DFT results

cubic rocksalt (B1) GaN with magnesium and germanium substituting 4.17% and 4.17% of the cations, respectively, zero external stress, random alloy modelled by one Ga44Mg2Ge2N48 SQS by DFT (r2SCAN) (remark: the same calculation in r2SCAN+rVV10 missed its lab check) => energy relative to the wurtzite phase 890.0 meV per formula unit